r²SCAN gives Sc$_{3}$HfHgB$_{7}$(0001) (P$\bar{3}$m1, no. 164) a surface energy σ of 0.70 J/m². HSE predicts that Cd$_{3}$(CO$_{3}$)$_{2}$ (R$\bar{3}$c, no. 167) has a calculated E$_{g}$ (direct) of 4.04 eV and a calculated E$_{g}$^SOC of 4.04 eV. r²SCAN gives Ba4Ta2S9 (P321) a G of 21 GPa and an elastic modulus (E) of 54 GPa. r²SCAN gives Na$_{7}$Mg$_{8}$Au$_{7}$HfSn$_{3}$Sb$_{2}$O$_{28}$ (P1, no. 1) a mean atomic volume of 12.2 Å³ per atom. r2SCAN+rVV10 gives NaBiTe$_{2}$ (Fd$\bar{3}$m, no. 227) a density of 6.30 g cm⁻³, an energy relative to competing phases of -60 meV per atom and a cohesive energy per atom of 2.81 eV/atom. r²SCAN predicts that BaReO3 (P63/mmc) has a density of 9.08 g cm⁻³, an energy relative to competing phases of 45 meV per atom and a cohesive energy per atom of 5.93 eV/atom. r²SCAN predicts that ThAgAsO (P4/mmm, no. 123) has a magnetic moment per atom of 0.00 μB per atom. r2SCAN+U+rVV10 predicts that Cu$_{2}$CdO$_{4}$ (I4$_{1}$/a, no. 88) has a bulk elastic modulus of 155 GPa. r²SCAN predicts that TiTaO$_{3}$(PO$_{4}$) (Pc, no. 7) has a calculated band gap E$_{g}$ of 2.84 eV. r²SCAN predicts that Ba$_{3}$Ag(PF$_{6}$)$_{8}$ (Fmm2, no. 42) (remark: the magnetic order is undecided) has a maximum atomic magnetic moment μ$_{max}$ of 0.57 μ_B, a magnetisation μ$_{0M}$ of 0.01 T and an energy of the lowest non-ferromagnetic order relative to the ferromagnetic state of 0.0 meV per magnetic atom. r²SCAN gives Ir4Zn3Ga (Im-3m) a bulk elastic modulus of 239 GPa. G0W0@r2SCAN (with r2SCAN's spin-orbit coupling added) predicts that Al2W3N6 (P63/mcm) has a smallest direct bandgap in single-shot GW (G₀W₀) with spin–orbit effects of 1.57 eV and a lowest direct bandgap relative to the fundamental bandgap (one-shot GW with spin-orbit interaction) of 0.66 eV. r²SCAN gives Mg$_{2}$Ir$_{5}$AlB$_{2}$ (P4/mbm, no. 127) an enthalpy of formation of -0.67 eV/atom. r2SCAN+rVV10 gives VO(AsO$_{4}$) (Cc, no. 9) a magnetic moment per atom of 0.00 μB per atom. r²SCAN predicts that Na3CaPt6B2 (P6/mmm) has a magnetic moment per atom of 0.00 μB per atom. r²SCAN gives Zr$_{2}$NbGe$_{2}$ (P4/mbm, no. 127) a calculated band gap E$_{g}$ of 0.00 eV. r²SCAN gives Ca$_{2}$ZnO$_{3}$ (Immm, no. 71) a calculated band gap E$_{g}$ of 1.64 eV. HSE06+D3 gives ScGaTeS$_{2}$ (P$\bar{3}$m1, no. 164) a calculated E$_{g}$ (direct) of 2.29 eV, a calculated E$_{g}$^SOC of 1.54 eV, a density of 4.23 g cm⁻³ and an energy relative to competing phases of 78 meV per atom. r2SCAN+U+rVV10 predicts that V$_{2}$OF$_{8}$ (Cc, no. 9) has a bulk elastic modulus of 23 GPa. r²SCAN predicts that Y10HfN12 (I4/mmm) (remark: the magnetic order is undecided) has a magnetic moment per atom of 0.02 μB per atom. r²SCAN gives CsInH$_{4}$(110) (Pnma, no. 62) a surface energy σ of 0.12 J/m². r²SCAN predicts that Cu$_{2}$CdGeO$_{4}$ (I$\bar{4}$2m, no. 121) has an enthalpy of formation of -1.05 eV/atom. r2SCAN+U gives johannsenite (CaMnSi$_{2}$O$_{6}$) a maximum atomic magnetic moment μ$_{max}$ of 4.22 μ_B, a magnetisation μ$_{0M}$ of 0.00 T and an energy of the lowest non-ferromagnetic order relative to the ferromagnetic state of -9 meV per magnetic atom. DD-r2SCANH with spin-orbit coupling predicts that Rb$_{2}$TiO$_{3}$ (Cmce, no. 64) has an energy by which the lowest direct gap exceeds the band gap with the DD-r2SCANH functional of 0.02 eV. r²SCAN gives Ag$_{2}$CdSiTeSe$_{3}$(111) (Cm, no. 8) a surface energy σ of 0.29 J/m². r2SCAN+U predicts that Ni9V2O12 (C2/m) has a density of 6.23 g cm⁻³ and an energy relative to competing phases of 34 meV per atom. r²SCAN gives Sr$_{4}$La$_{12}$Ni$_{16}$Sn$_{29}$Sb$_{3}$ (Cmm2, no. 35) a magnetic moment per atom of 0.00 μB per atom. r²SCAN gives Al$_{2}$Zr$_{2}$S$_{2}$F$_{7}$(001) (I4/mmm, no. 139) a surface energy σ of 0.86 J/m². r²SCAN predicts that Mn2FeCo3Si2 (R3m) has a bulk elastic modulus of 188 GPa. r2SCAN+rVV10 gives Cu2MgSiTe4 (#31) a bulk elastic modulus of 35 GPa. r2SCAN+rVV10 gives Cs3AsS4 (Pnma) a mean atomic volume of 33.9 Å³ per atom. r²SCAN gives KC$_{2}$PO$_{4}$N$_{4}$H$_{6}$ (Fdd2, no. 43) a hole polaron level above the VBM of 1.70 eV and an E$_{ST}$ (hole) of 0.73 eV.